First-principles data

When substitutional Hf on an In site near the amorphous HfO<sub>2</sub>/amorphous In<sub>3</sub>GaZn<sub>2</sub>O<sub>8</sub> interface (distance to interface 2 = 0.8 Å, in a-In<sub>3</sub>GaZn<sub>2</sub>O<sub>8</sub>, O coordination number 6) is calculated with HSE (remark: one site in one model; shallow levels aren't counted), the stable charge q between the valence and conduction band edges of a-In<sub>3</sub>GaZn<sub>2</sub>O<sub>8</sub> is 1 e.